According to LAK on r²SCAN geometries, a Zn atom (bonded to 4 O at 1.93 to 2.01 Å) in amorphous In-Zn mixed oxide with a molar In-to-Zn ratio of 2:1 (melt-quench model no. 1, without defects) (remark: such values missed their lab check; a learned potential made the glass; the sign means little, as η is near 1) has a quadrupole coupling C_Q of ⁶⁷Zn of -18.3 MHz.
At the GGA-PBEsol level, step B, running along a close-packed row and exposing a triangular microfacet, on the nitrogen-terminated (111) surface of TiN in Fm-3m (unreconstructed single-layer step, vicinal (553) surface, terrace width 11.2 Å, second most stable edge termination in PBEsol at mid-range chemical potentials, lowest-coordinated atom N (CN 2), 0.33 excess N atoms per period relative to bulk and terraces, for the N atom with CN 2 (cutoff 2.53 Å)) shows an outward displacement from the bulk site (normal to the vicinal surface) of 0.02 Å and a mean change in its bond lengths from the bulk of -14.5 %.
According to rev-vdW-DF2, the band of the Si-H stretch of SiH bonded to Si (one mode per cell) at the reacting site after the step SiH3* → SiH* + H2(g) (at two bonded surface atoms (Si-SiH3 and Si-H)) on (110)-oriented silicon with hydrogen surface termination outside the reaction site (1.3 nm² per periodic cell) (remark: the product may have lower forms) has a harmonic wavenumber of 1939 cm-1.
According to r²SCAN+rVV10, tetragonal (P42/nmc) Hf0.5Zr0.5O2 with Y on 3.12% of the cation sites, Ga on 3.12% of the cation sites and compensating vacancies on 1.56% of the O sites (stress-free, one quasi-random Hf15Zr15YGaO63 cell) (remark: the tetragonal cell is distorted, and is tetragonal only on average) has a mean Born effective charge of Y of 3.97 e, a mean Born effective charge of Hf of 5.24 e, a mean Born effective charge of Zr of 5.34 e, a mean Born effective charge of Ga of 3.28 e and a mean Born effective charge of O of -2.63 e.
According to scalar-relativistic r²SCAN, a two-atom system of uncharged Na and Ca in free space (lowest-lying state found, unrestricted orbitals) has a net number of unpaired spins (0.125 Å apart) of 1, a net number of unpaired spins (0.15 Å apart) of 1, a net number of unpaired spins (0.2 Å apart) of 1, a net number of unpaired spins (0.25 Å apart) of 1, a net number of unpaired spins (0.3 Å apart) of 1 and a net number of unpaired spins (0.35 Å apart) of 1.
According to r²SCAN, interstitial B at the Σ9 (221)[1-10] symmetric tilt grain boundary in fluorite CoSi2 (0.79 solute atoms per nm²) (remark: not checked against measurements) has a segregation energy from the same sort of site in bulk CoSi2 (negative if bound) (most stable site) of -1.44 eV.
At the HSE06 on r²SCAN+rVV10 geometries level, polar orthorhombic (Pca21) ZrO2 with Sr on 3.12% of the cation sites and compensating vacancies on 1.56% of the O sites ((001) layer under equibiaxial strain of +2%, one Zr31SrO63 special quasi-random cell, domain-wall-free switching through Pbcm with oxygen displaced across the cation layers) shows a calculated band gap (at the transition state) of 4.5 eV.
According to LAK on r²SCAN geometries, an O atom (bonded to 1 Ga and 2 Zn; 2.87 Å from the defect) at an O vacancy holding one H (charge +1; as H on metal; the missing O was bonded to 1 Ga and 3 Zn; nearest metals Ga at 1.8 Å, Zn at 1.9 Å, Zn at 2.9 Å, Zn at 3.1 Å and Ga at 3.3 Å) in amorphous InGaZnO4 (cooled at 3 K/ps) (remark: such values missed their lab check; a learned potential made the glass; includes a lasting rearrangement of the glass) has a quadrupole coupling C_Q of ¹⁷O of 4.89 MHz.
At the ωB97M-V//ωB97X-D3(BJ) level, dissociative ionization of gaseous NbF3Cl2 into NbF3Cl + Cl⁺ + 2 e⁻ by electron impact (remark: not checked against measurements) shows a thermochemical threshold energy at 0 K of 16.33 eV.
According to r²SCAN+rVV10, a free-standing (010) film of 6 cation layers cut from polar orthorhombic (Pca21) ZrO2 (polar axis c, with 1 × (O replaced by 2 Cl) on each face per 27 Å² cell) (remark: not checked against measurements) has a surface energy (mean of both faces, relative to the crystal and free HCl and H2O at 0 K) of 1.1 J/m², an energy relative to the bulk monoclinic (P21/c) phase and free HCl and H2O at 0 K of 330.9 meV per cation, an energy of the crystal that it was cut from relative to the bulk monoclinic (P21/c) phase of 34.8 meV per cation, an energy change from the bare film (per O replaced by 2 Cl, taking up HCl and giving off H2O, negative if favorable) of -1.726 eV, a magnitude of the difference between its faces' vacuum levels of 0.00 eV and a change in ionisation energy from the bare film (from the bulk band edge, mean of both faces) of 1.26 eV.
According to r²SCAN, Si segregant at the N-terminated Ir(111)/TiN(111) coincidence interface (substitutional at the most loosely packed Ir site, 1.02 nm² per solute, 16:13 supercell matching, rotation 13.9°, in-plane strain in TiN of 0.8% and 0.8%) (remark: not checked against measurements; an idealized interface, with no sites tried inside the TiN) has a segregation energy from a substitutional site in bulk Ir (negative if bound) of -0.68 eV.
At the rev-vdW-DF2//r²SCAN+rVV10 level, the reaction O-H* + SiH2Me2 → O-SiHMe2* + H2 (first ligand exchange) on amorphous SiO2 with 4.1 × 10¹⁴ OH groups/cm² (A_cell = 1.45 nm²) (remark: not checked against measurements; one patch of a glass that a learned potential made) shows an adsorption energy before reaction (negative if bound) of -0.62 eV, a reaction energy (from the separated reactants to the separated products) of -1.27 eV, a reaction energy (from the separated reactants to the separated products, at the best site found) of -1.32 eV, a reaction energy (from the separated reactants to the adsorbed products, before desorption) of -1.32 eV and a desorption energy of the gaseous product of 0.05 eV.
According to PBE0-D3(BJ)//ωB97X-D3(BJ), the scission of a free HSCH2CH2SH molecule yielding two separate CH2SH fragments (parent molecule: 1,2-ethanedithiol) (remark: not checked against measurements) has a bond dissociation energy at 0 K of 3.16 eV.
According to scalar-relativistic Hartree-Fock, an isolated pair of neutral Ti and Sr atoms (lowest electronic state found, relative to the separate atoms) (remark: not checked against measurements) has an interaction energy (0.25 Å apart) of 8871.1 eV, an interaction energy (0.3 Å apart) of 5844.8 eV, an interaction energy (0.35 Å apart) of 4051.0 eV, an interaction energy (0.4 Å apart) of 2776.3 eV, an interaction energy (0.45 Å apart) of 1969.2 eV and an interaction energy (0.5 Å apart) of 1446.5 eV.
At the DD-RSH-CAM level, sodium replacing aluminum in YAl3N4 in Cm (alloy with ordered site occupancy, 2a crystallographic site with 4 adjacent nitrogen atoms, 1.95 Å away on average) shows a transition level above valence band (0/-1) of 1.54 eV, a transition level below conduction band (0/-1) of 2.73 eV, a transition level above valence band (-1/-2) of 1.87 eV and a transition level below conduction band (-1/-2) of 2.40 eV.
According to CCSD(T)//PBE0-D3(BJ), the gas-phase reaction CoCp(C2Me2)(CO) → CoCp(C2Me2) + CO (C2Me2: 2-butyne) (remark: a ground state's spin is unsure) has a bond dissociation enthalpy at 298 K of 122.1 kJ/mol.